[r²SCAN + SOC] hexagonal PbCuDy in P6_3mc, hexagonal, holes (remark: The undoped crystal's own electrons and holes change the coefficient by 10 μV/K or more up to 10²⁰ per cm³ at 300 K, up to 10²⁰ at 600 K and up to 10²¹ at 900 K, and the second set's often at heavier doping and lower temperature too. Those values, of which some even have their sign reversed, hang on the overlap, and on giving electrons and holes the same relaxation time. r2SCAN can close a real gap. In the DFT code and without spin-orbit coupling, HSE06 gives these bands no gap): absolute Seebeck coefficient S(T = 900 K) at doping level N = 1e+18 cm⁻³ = -34 μV K⁻¹, absolute Seebeck coefficient S(T = 900 K) at doping level N = 1e+19 cm⁻³ = -34 μV K⁻¹, absolute Seebeck coefficient S(T = 900 K) at doping level N = 1e+20 cm⁻³ = -32 μV K⁻¹, absolute Seebeck coefficient S(T = 900 K) at doping level N = 1e+21 cm⁻³ = 13 μV K⁻¹
[r²SCAN+U and HSE06] tetragonal Mn2CaSr3O8 in P4mm, tetragonal: C11 = 277 GPa, C12 = 76.7 GPa, C13 = 78.6 GPa, C33 = 259 GPa, C44 = 74.2 GPa, C66 = 99.0 GPa
[DFT (r2SCAN)] orthorhombic Ir2Si in Pnma, orthorhombic, evaluated at temperature T = 300 K (remark: metallic, and in good metals electrons carry most of the heat; the lattice part leaves out scattering by electrons, so may be too high): electronic thermal conductivity LσT at 300 K (Wiedemann–Franz) = 16 W m-1 K-1, lattice thermal conductivity along the a axis = 5.9 W m-1 K-1, phonon thermal conductivity along b = 7.7 W m-1 K-1, c-axis lattice thermal conductivity = 4.0 W m-1 K-1
[HSE06 + SOC] monoclinic SnSrS2 in P2_1/c, monoclinic: intrinsic carrier concentration at 900 K = 6.9e+14 cm⁻³